DFT results

According to revPBE, Li2SO4·H2O (space group P21) (remark: of the electrons alone, at long wavelengths) has a refractive index of 1.47 and a double refraction of 0.0277. When it is measured, the refractive index is 1.488 (at 589 nm, greatest principal value) and the size of the birefringence is 0.024 (single crystal, at 1064 nm).